Computed values

Cu2CdSiS3Se(010) surface [Cm, No. 8], film thickness 7.7 Å; r2SCAN; electron affinity (EA): 3.98 eV
Cd5ZnS2Se4(10-10) surface [P31m, No. 157], film thickness 12.6 Å; r2SCAN; electron affinity (EA): 4.19 eV